DFT results

Compound & Symmetry & System & Method & Remark & Work function φ [eV] \\
\hline
BaRhPd$_2$Ga$_4$ & R$\bar{3}$m & (11$\bar{2}$0)-oriented surface, film thickness 10.6 Å & r2SCAN+D3(BJ)+SOC & - & 3.77 \\
AgSn$_2$Bi & Cmcm & (0 0 1)-oriented surface, film thickness 4.3 Å & DFT (PBEsol) & - & 4.46 \\
MoPt$_3$Ni$_3$ & P6$_3$/m & (0001)-oriented surface, film thickness 4.3 Å & DFT (PBEsol) & - & 5.32 \\
K$_2$AgVCl$_6$ & P$\bar{3}$m1 & (10$\bar{1}$0)-oriented surface, film thickness 17.8 Å & DFT (PBEsol) & - & 4.47 \\
Ta$_8$Ni & I4/mmm & (1 1 0)-oriented surface, film thickness 13.5 Å & optPBE-vdW & - & 4.97 \\
Y$_2$Rh$_2$Au & P4/mbm & (1 0 1)-oriented surface, film thickness 10.1 Å & DFT (r2SCAN) & - & 3.24 \\
Co$_4$Pd & R$\bar{3}$m & (11$\bar{2}$0)-oriented surface, film thickness 6.3 Å & hybrid DFT (HSE06) & - & 4.40 \\
OsOCl$_2$ & Immm & atomically thin sheet, 1L nanosheet & r2SCAN+D3(BJ) & doubtful & 5.15 \\
CaIrSn & P$\bar{6}$2m & (10$\bar{1}$0)-oriented surface, film thickness 12.4 Å & DFT (PBEsol) & - & 3.04 \\
Ru$_4$FeIr$_4$ & I4/mmm & (1 0 1)-oriented surface, film thickness 10.2 Å & DFT (r2SCAN) & doubtful & 4.92 \\
Mg3PdCu & Cmcm & (100) surface, 8.9 Å film & DFT (r2SCAN) & - & 3.94 \\
B$_5$PAs$_2$Sb$_2$ & Imm2 & (0 1 0)-oriented surface, film thickness 5.2 Å & DFT (PBEsol) & - & 5.19 \\
gallium monoxide & - & slab cut parallel to the (110) plane, ~9 Å thick, outermost Ga replaced by In & DFT (r2SCAN) & - & 4.86 \\
Co$_2$ZnAl$_3$ & P4/mmm & (1 0 1)-oriented surface, film thickness 10.9 Å & TASK & doubtful & 3.86 \\
Mg$_3$Y$_2$Au$_4$ & - & slab cut parallel to the (10$\bar{1}$0) plane, ≈8-Å-thick layer, indices in the ordered crystal's lattice basis & DFT (PBEsol) & - & 3.33 \\
AuAgSn$_2$ & P2$_1$/m & (0 0 1)-oriented surface, film thickness 7.0 Å & DFT (r2SCAN) & - & 4.03 \\
PdCuZnAl & F-43m & (110) surface, 4.2 Å film & DFT (r2SCAN) & doubtful: the k-mesh, or the interpolation on it, may be too coarse & 4.66 \\
η-AuSn$_4$ & Ccce & (0 1 0)-oriented surface, film thickness 5.9 Å & vdW-DF-C09 & - & 3.74 \\
CoNiCu & P4mm & (1 1 0)-oriented surface, film thickness 3.5 Å & DFT (r2SCAN) & - & 4.72 \\
ZrTaSi & - & slab cut parallel to the (001) plane, ~7 Å thick, indexed on the ordered crystal's axes, outermost Zr replaced by Hf & DFT (r2SCAN) & - & 3.26 \\
Ag3Cu2Al2 & R3m & (11-20) surface, 7.0 Å film & r2SCAN+SOC & - & 4.27 \\
YNi$_4$Sn$_6$ & I$\bar{4}$2m & (0 0 1)-oriented surface, film thickness 13.9 Å & HSE12s & - & 4.60 \\
Cr$_3$Rh$_4$ & I4/mmm & (1 0 0)-oriented surface, film thickness 3.9 Å & DFT (r2SCAN) & - & 4.35 \\
ZrTeS4 & - & Br substituting for S (next to 2 Te and 1 Zr) in a sheet, 1 in 48 & DFT-LDA & doubtful: the cells may differ in a second way, such as a distortion that only some of them made, so their differences needn't come from the stated change & 5.04 \\
Ba$_2$Bi$_2$O$_2$Te$_3$ & C2/m & (0 1 0)-oriented surface, film thickness 6.5 Å & optPBE-vdW & doubtful & 4.16 \\
ZrAuIn & - & slab cut parallel to the (10$\bar{1}$0) plane, ≈12-Å-thick layer, indices in the ordered crystal's lattice basis & rMS-RPBEl & - & 3.84 \\
CrB-type nickel monoboride & - & (0 0 1)-oriented surface, film thickness 10.4 Å & r2SCAN+rVV10 & - & 5.35 \\
Fe11Si & Cmmm & (010) surface, 11.8 Å film & DFT (r2SCAN) & - & 4.87 \\
Mg$_3$Y$_3$Au$_2$Cu & P$\bar{6}$2m & (10$\bar{1}$0)-oriented surface, film thickness 19.6 Å & DFT (r2SCAN) & - & 3.24 \\
MgTiIrGa & F-43m & (110) surface, 6.6 Å film & GAM & - & 3.90 \\
MgSc4PdCu2 & R-3m & (11-20) surface, 4.7 Å film & DFT-LDA & - & 2.94 \\
TiAu$_2$Al & - & slab cut parallel to the (110) plane, ~9 Å thick, outermost Al replaced by Tl & DFT (PBEsol) & - & 4.35 \\